{"compound": "lone Rh adatom on an Sb-doped Rh(111) surface (1/4 of top-layer sites substituted)", "method": "DFT-PBEsol", "remark": "the added element's arrangement is assumed", "shortest distance to an Rh atom at the transition state of the lowest-barrier hop [angstrom]": 2.39, "adatom z coordinate at the saddle point of the easiest hop, with the clean surface's topmost atom at z = 0 [angstrom]": 1.70, "Bader partial charge at the lowest-barrier hop's transition state [e]": -0.15, "magnitude of the adatom's Hirshfeld spin moment at the transition state of the lowest-barrier hop [μ_B]": 0.00}